DFT results

crystal & case & functional & remark & E_ads of the molecule (negative = bound) [eV] \\
\hline
bare Ru(0001) slab & (cyclopentadienyl)tris(dimethylamido)hafnium adsorbed on a full inhibitor layer of bis(dimethylamino)dimethylsilane (bound by SiMe2(NMe2)2 → SiC6H17N2* + ½ H2; 1.9 per nm²), less one molecule per cell,, 1.57 nm² supercell & r2SCAN+rVV10 & not checked against measurements & -1.79 \\
a-SiO2 (4.1 OH/nm²) & dichlorodimethylsilane adsorbed, 1.45 nm² supercell & r2SCAN+rVV10 & not checked against measurements; one patch of a glass that a learned potential made; the slab has a lower form & -0.78 \\
a-Al2O3 (7.2 OH/nm²) & dicarbonyl(methylcyclopentadienyl)(nitrosyl)molybdenum adsorbed on a full inhibitor layer of aniline (bound by aniline + OH* → C6H6N* + H2O; 4.5 per nm²), less one molecule per cell,, 1.11 nm² supercell & optB88-vdW//r2SCAN+rVV10 & not checked against measurements; one patch of a glass that a learned potential made; the slab has a lower form & -0.83 \\
non-crystalline Si3N4 with 4.3 surface NH2 and 4.3 surface NH per square nanometer & tricarbonyl(trimethylenemethane)ruthenium adsorbed on a full inhibitor layer of methanesulfonic acid (bound by MeSO3H + NH2* → CH3SO3* + NH3; 3.4 per nm²), 1.16 nm² supercell & rev-vdW-DF2//r2SCAN+rVV10 & not checked against measurements; one patch of a glass that a learned potential made; the slab has a lower form & -0.54 \\
bare W(110) slab & dichlorobis(cyclopentadienyl)hafnium adsorbed, 1.13 nm² supercell & RPBE//r2SCAN+rVV10 & not checked against measurements; the adsorbed molecule has a nearly broken bond & 0.66 \\
bare TiN(100) surface & WF6 adsorbed on a full inhibitor layer of acetic acid (bound by AcOH → C2H3O2* + ½ H2; 5.6 per nm²), 1.78 nm² supercell & optB88-vdW//r2SCAN+rVV10 & not checked against measurements; its electronic state is in doubt; the adsorbed precursor is ionized, so this holds only at about one per cell & -1.02 \\
bare Cu(111) slab & tetrakis(ethylmethylamido)hafnium adsorbed on a full inhibitor layer of acetylacetone (enol) (bound by Hacac → C5H7O2* + ½ H2; 2.7 per nm²), 1.48 nm² supercell & optB88-vdW//r2SCAN+rVV10 & not checked against measurements; the inhibitors move aside, over an unknown barrier & -1.40 \\
bare Mo(110) & tricarbonyl(trimethylenemethane)ruthenium adsorbed on a full inhibitor layer of 3-hexyne (bound by hexyne → C6H9* + ½ H2; 3.3 per nm²), 1.54 nm² cell & rev-vdW-DF2//r2SCAN+rVV10 & not checked against measurements & -0.43 \\